Computed values

DFT (LDA) run on Sc2Sb2SeS5 (Pm, no. 6) (remark: doubtful: it includes the strain energy of another functional's geometry) finished: ΔH_mix relative to ScSbSe3 (P21/m) and ScSbS3 (P21/m) = -0.032 meV/atom